- SiO2 film on the GaN(1-100) substrate, Ga atom (bonded to 3 N at 1.96 to 1.97 Å and 1 Ga at 2.85 Å; 1.9 Å from the defect's centre; 3.7 Å into the GaN from the interface) at an N vacancy (charge 0; spin moment 1 μB; 4.4 Å into the GaN from the interface) in a stack: PBEsol ΔSCF on HSE06 geometries (remark: atoms' shifts narrowly missed their lab check; one small model of the interface) Ga 2p binding-energy shift excluding final-state screening, vs. the same atom with no defect 0.31 eV, final-state component of the Ga 2p CLS vs. the same atom in the defect-free cell -0.53 eV